- rhombohedral Pt2KS3 (R-3m), F on the S site (F(S)): r²SCAN with HSE06 band edges emission bandwidth at room temperature for electron capture by a center of charge +1 0.38 eV
- Mg2ZnO3 (P-3m1), interstitial O: r²SCAN with HSE06 band edges emission FWHM at room temperature for hole capture in charge state -2 0.77 eV